{"formula": "melt-quenched amorphous InGaZnO4 (quench rate 270 K/ps)", "case": "Ga atom (bonded to 4 O at 1.83 to 1.87 Å), melt-quench model no. 5, without defects", "xc": "LAK on r2SCAN geometries", "remark": "such values missed their lab check; a learned potential made the glass", "⁷¹Ga NMR quadrupolar coupling parameter C_Q [MHz]": -12.6}
{"formula": "reaction Al(N(CH3)2)Cl* → AlCl* + N(CH3)2* on Al-terminated θ-CuAl2(001)", "xc": "rev-vdW-DF2", "remark": "the surface itself rearranges", "d(Al–N) at the transition state for the bond being cleaved [Å]": 3.31, "absolute value of the transition-state imaginary frequency, frozen slab [cm-1]": 75, "net Bader charge of the adsorbate at the transition state [e]": -0.58, "zero-point energy correction to the forward activation energy [eV]": -0.06}
{"formula": "surface reaction WO(OH)(ads) + H(ads) → WO(ads) + H2O(ads) on W(110)", "xc": "rev-vdW-DF2", "remark": "the saddle is only one stage's, and another may be higher; DFT didn't follow the whole path", "d(W–O) at the transition state for the bond being cleaved [Å]": 3.44, "d(O–H) at the transition state for the incipient bond [Å]": 0.98, "absolute value of the transition-state imaginary frequency, frozen slab [cm-1]": 189, "net Bader charge of the adsorbate at the transition state [e]": -0.62, "zero-point energy correction to the forward activation energy [eV]": 0.07}
{"formula": "Mo(100) with one Mo atom 1.4 Å below the surface replaced by Ru", "xc": "rev-vdW-DF2", "signed vertical distance of Ru above the clean slab's top atoms [Å]": -1.39, "off-site displacement of Ru [Å]": 0.15, "closest ruthenium–molybdenum contact distance [Å]": 2.51, "net charge on ruthenium (Bader partitioning) [e]": -0.71, "largest atomic displacement in the host lattice [Å]": 0.07}
{"formula": "single Cu adatom on the Cu(110) surface", "xc": "transition-state theory on PBEsol with r2SCAN+rVV10's prefactor", "remark": "the same calculation in r2SCAN+rVV10 missed its lab check on barriers", "k_hop,2 per path, second-easiest direction (T = 25 °C) [s⁻¹]": 6.9e-11, "k_hop,2 per path, second-easiest direction (T = 100 °C) [s⁻¹]": 2.5e-06, "k_hop,2 per path, second-easiest direction (T = 250 °C) [s⁻¹]": 0.41, "k_hop,2 per path, second-easiest direction (T = 400 °C) [s⁻¹]": 320}
{"formula": "surface reaction MoCl5* + SiI3* ⟶ MoCl4* + SiClI3* on the Si-terminated Mo3Si(110) slab", "xc": "rev-vdW-DF2", "remark": "this method missed its lab check", "ΔE‡ from the separately adsorbed reactants [eV]": 0.77}
{"formula": "Nb(110) with 0.8×10¹⁴ F/cm² on its terrace", "case": "etch step *NbO + *F → NbOF(g) (the Nb is an adatom, and takes F from the terrace), in-plane supercell area: 1.23 nm2", "xc": "r2SCAN+rVV10", "zero-point energy correction to the barrier height [eV]": -0.02}
{"formula": "gaseous NbO(NH2)", "case": "name: amidooxoniobium", "xc": "PBE0-D3(BJ)//ωB97X-D3(BJ)", "remark": "the singlet is spin-contaminated, so the true gap is probably about twice this", "Eel(S = 0) − Eel(S = 1) [eV]": 0.23}
{"formula": "Σ41 (540)[001] symmetric tilt grain boundary in CsCl-type RuAl", "xc": "DFT-r2SCAN", "remark": "not checked against measurements; a lower structure may exist; may depend on the cell's size", "grain boundary energy [J m-2]": 1.415, "ΔV/A [Å]": 0.26}
{"formula": "fluorinated β-Ga2O3(010) with 11.6×10¹⁴ F/cm²", "case": "reaction Ga(CH3COO)2* + F* → Ga vacancy + GaF(CH3COO)2(g) at a top Ga atom (originally bonded to 3 F and 2 O), in-plane supercell area: 1.37 nm2", "xc": "HSE06-D3(BJ)//r2SCAN+rVV10", "remark": "not checked against measurements; a state may be metastable; the surface is metastable, as it has a lower form", "desorption energy (E_des) of the etch product [eV]": 5.49}
{"formula": "a parallel bilayer of H-MoTe2 in AbA BcB stacking", "case": "under a vertical pressure of 1 GPa, sites lettered from the bottom, anions in capitals", "xc": "rev-vdW-DF2 with spin-orbit coupling", "remark": "not checked against measurements", "K-point splitting of the top two valence bands [meV]": 90, "change in average atomic-site electrostatic potential from the bottom layer to the top layer [mV]": -69.0}
{"formula": "Ru(tmm)(CO)2 adsorbed on Ru(0001)", "case": "tmm: trimethylenemethane", "xc": "optB88-vdW//rev-vdW-DF2", "remark": "the same calculation in rev-vdW-DF2 missed its lab check", "formation energy relative to Ru(s), CH4(g), H2O(g) and H2(g) [eV]": 5.22}
{"formula": "decomposition of adsorbed CH3NH to adsorbed CH3 and adsorbed NH on Al/Ni-terminated NiAl(110)", "xc": "harmonic transition-state theory on RPBE//rev-vdW-DF2", "log10 of the forward rate constant in s⁻¹ at 200 °C": -4.6, "log10 of the forward rate constant in s⁻¹ at 300 °C": -1.5, "log10 of the forward rate constant in s⁻¹ at 400 °C": 0.7, "lg(k_rev/s⁻¹) at 300 °C, site-normalised, unit coverages": -1.0}
{"formula": "reaction Mo((CH3)3CNH)((CH3)3CN)(NH)* → Mo((CH3)3CNH2)((CH3)3CN)N* on Mo/N-terminated β-Mo2N(001)", "xc": "RPBE//rev-vdW-DF2", "remark": "this method puts whole depositions too far uphill", "reaction energy with each species adsorbed separately [eV]": 0.36}
{"formula": "gas-phase dissociative ionization e⁻ + Ru(EtCp)(CO) → Ru(CO) + EtCp⁺ + 2 e⁻", "xc": "B2GP-PLYP-D3(BJ)//ωB97X-D3(BJ)", "remark": "not checked against measurements; a ground state's spin is unsure", "Eth (thermochemical, 0 K) [eV]": 11.62}
{"formula": "a Si dangling bond (backed by three O) near the interface of SiO2 on the polar faces of 4H-SiC", "case": "4.6 Å into the amorphous SiO2 from interface 1, the Si face, (0001), of 4H-SiC against SiO2, total charge 0, reaction: Si-Cl + H2O → Si-OH + HCl", "xc": "HSE06 + transition-state theory with a kT/h prefactor", "remark": "one path at one site in one model; the bonds that change differ from those named; an end point may not be fully relaxed; not checked against measurements", "order of magnitude, log10(k/s⁻¹), of the forward rate with zero-point vibrational energy correction at 125 °C": -3.9, "order of magnitude, log10(k/s⁻¹), of the forward rate with zero-point vibrational energy correction at 400 °C": 3.2}
{"formula": "reaction Co(iPr-dad)2(g) + 37/2 AlH(CH3)2(g) → CoAl(s) + 35/2 AlH2(CH3)(g) + 21/2 CH3CCH(g) + 4 HCN(g) + 14 H2(g)", "case": "iPr-dad: 1,4-diisopropyl-1,4-diazabutadiene", "xc": "rev-vdW-DF2", "remark": "this method missed its lab check, putting depositions too far uphill", "ΔE_rxn (electronic) [eV]": 40.96, "thermodynamic driving force as ΔG of reaction at 200 °C, each gas at 1 bar [eV]": 19.01, "thermodynamic driving force as ΔG of reaction at 300 °C, each gas at 1 bar [eV]": 15.45, "thermodynamic driving force as ΔG of reaction at 400 °C, each gas at 1 bar [eV]": 11.93}
{"formula": "tetragonal (P42/nmc) Hf0.5Zr0.5O2:Ni with Ni at a cation-site fraction of 9.38% and compensating V_O at an O-site fraction of 4.69%", "case": "unstressed, disorder represented by a single Zr15Hf14Ni3O61 quasirandom cell", "xc": "DFT-HSE06", "remark": "not checked against measurements; the tetragonal cell is distorted, and is tetragonal only on average", "one third of the trace of the optical dielectric tensor": 4.50}
{"formula": "short-circuited metal-ferroelectric-metal capacitor of P4mm BaTiO3(001) with RuO2-terminated SrRuO3(001) as the metal", "case": "17-cation-layer film, BaO termination, biaxial epitaxial strain of -3%, SrRuO3 (cubic perovskite) strained to the film lattice, abrupt monodomain model", "xc": "r2SCAN+rVV10", "remark": "not checked against measurements; carriers spilled into the film in r2SCAN+rVV10, so barriers and fields reflect a pinned band edge, not the interface", "zero-field P⊥ of the film-center structure [μC/cm2]": 42.9}
{"formula": "Y,Sc-codoped polar orthorhombic (Pca2_1) Hf0.5Zr0.5O2 with Y on 3.12% and Sc on 3.12% of the cation sites and compensating vacancies on 1.56% of the O sites", "case": "unstressed, disorder represented by a single Hf15Zr15YScO63 quasirandom cell", "xc": "r2SCAN+rVV10", "average transverse effective charge Z*T of Y [e]": 3.99, "average transverse effective charge Z*T of Hf [e]": 5.21, "average transverse effective charge Z*T of Zr [e]": 5.30, "average transverse effective charge Z*T of Sc [e]": 3.83, "average transverse effective charge Z*T of O [e]": -2.63}
{"formula": "gas-phase dissociation SiF3(acac)⁺ (rearranged) → SiF2(acac)⁺ + F", "case": "acac: acetylacetonato", "xc": "ωB97M-V//ωB97X-D3(BJ)", "remark": "not checked against measurements", "energy of dissociation at 0 K [eV]": 1.91}
{"formula": "free-standing (111) slab of nonpolar orthorhombic (Pbcn) HfO2 with 5 cation layers", "case": "indexing cell 4.9 × 5.7 × 5.2 Å, biaxial strain: -1.5%, adsorbates: none", "xc": "r2SCAN+rVV10", "remark": "not checked against measurements", "energy of the equally strained parent crystal relative to the unstrained bulk monoclinic (P21/c) phase [meV per cation]": 137.4}
{"formula": "perovskite (SrTiO3)_8 containing 1 Ti-site Mg and 2 Sr-site La", "case": "most stable configuration found, fully relaxed, P1 symmetry, pseudocubic a ≤ b ≤ c, clamped single-domain values at 0 K", "xc": "r2SCAN+rVV10 with PBEsol's Born charges and ε∞", "remark": "this method missed its lab check; functionals disagree on how polar it is; the cell is polar, so this may be a frozen ferroelectric's response; omits the quantum motion that keeps real SrTiO3 non-polar", "smallest principal component of the static permittivity tensor": 109, "median eigenvalue of the static permittivity tensor εs": 191, "maximum principal static relative permittivity": 258}
{"formula": "Σ9(114)[1-10] STGB in an fcc aluminum bicrystal", "xc": "r2SCAN + Landauer transport", "remark": "this method missed its lab check", "areal resistance [fΩ m²]": 0.330, "average electron reflection coefficient [%]": 32.4, "ballistic Landauer conductance per unit area [×10¹⁵ S/m²]": 0.9798}